Q: What does DFT (r2SCAN) give for Li₈B₂O₇ [P2, no. 3]?
A: The mean atomic volume is 9.3 Å3/atom.

Task: estimate the r2SCAN+rVV10 result for TaRuRb₂O₆ [Imm2, no. 44].
Answer: mean atomic volume 14.7 Å3/atom